At the r2SCAN+rVV10 level, the reaction H2(g) + CH3* → H* + CH4(g) (exchange with a surface group; the molecule's H atom bonds to the surface group's C atom, and the rest of the molecule stays on the surface) at a surface Ga atom on otherwise adsorbate-free GaN(10-10) surface (a neighbouring N bears H, 1.32 nm² cell) (remark: not checked against measurements) shows a pre-reaction adsorption energy, negative when bound of -0.16 eV, an E(separated products) − E(separated reactants) of 0.37 eV, an E(adsorbed products) − E(separated reactants), before desorption of 0.04 eV and a desorption energy of the gaseous product of 0.33 eV.
According to rev-vdW-DF2, lone rhodium adatom on suspended monolayer 1H-TaS2 with one oxygen dopant replacing an S atom of the upper face (where it lands from above, in a periodic sheet of 48 atoms) has a work function of the face carrying the atom of 5.79 eV.
According to LDA on r2SCAN+rVV10 geometries, a (001)-oriented ferroelectric PbTiO3 film (P4mm) sandwiched between short-circuited iridium-terminated IrAl(001) electrodes (16 cation planes thick, ending in TiO2 below and PbO above, CsCl-type IrAl strained to fit the film, abrupt single-domain model) (remark: not checked against measurements; the electrode is strained by up to 8.3%) has an energy difference between polarization states (up minus down) of -0.20 J/m2.
At the transition-state theory on HSE06-D3(BJ)//r2SCAN+rVV10 level, the reaction [C4H11N]* + MoCl5 → [C4H11N]·MoCl5 at a full inhibitor layer of butylamine (bound by BuNH2 → C4H11N*; 1.7 per nm²), less one molecule per cell, on a-Si3N4 with an areal density of 4.3 per nm² for NH2 and 4.3 per nm² for NH (1.16 nm² cell, gas at 10 Pa) (remark: not checked against measurements; its edge-sharing tetrahedra may be unusually reactive; its electronic state is in doubt; one patch of a glass that a learned potential made; the slab has a lower form; with estimated vibrations) shows a base-10 logarithm of the unimolecular rate constant from the adsorbed state in s⁻¹ at 400 °C of -5.4.
According to HSE06+D3(BJ)//r2SCAN+rVV10, a single Rh adatom on Si(111), with one CH3 on each top Si atom (unreacted with the surface) (remark: the same calculation in r2SCAN+rVV10 missed its lab check; may include a change of the surface itself; an atom lies within the surface) has an energy released on adsorbing a free atom from vacuum (positive if exothermic) of 4.24 eV.
At the DFT-r2SCAN level, an O atom (bonded to 1 In, 1 Ga and 2 Zn; 3.09 Å from the defect) at an O vacancy holding two H (charge 0; as two H on metals; the missing O was bonded to 1 In, 1 Ga and 2 Zn; nearest metals Ga at 1.9 Å, Zn at 2.2 Å, In at 2.4 Å, Zn at 2.5 Å and Ga at 3.5 Å) in InGaZnO4 quenched into the amorphous state at 3 K ps⁻¹ (remark: not checked against measurements; a learned potential made the glass; with the core hole its sign may differ) shows an O 1s BE shift (initial state only) vs. mean O BE of the defect-free film of 0.00 eV and an O 1s BE shift (initial state only, same atom, defective minus pristine) of 0.03 eV.
At the DD-RSH-CAM level, a chromium interstitial defect in rhombohedral GeTe (remark: a lower state may be missing; a charge may not be stable; a further charge may be stable; this method missed its lab check) shows a maximum stable charge state of 2 e.
According to rev-vdW-DF2//r2SCAN+rVV10, the reaction HF(g) → HF(surface, split or whole) on α-cristobalite SiO2(101) with 4.9 single silanols per nm², after adsorbing 4.9 HF per nm² (1.63 nm² cell) (remark: not checked against measurements) has an average reaction energy from zero to this coverage of -0.81 eV and a mean energy of reaction for raising the coverage from 3.7 per nm² to this value of -0.64 eV.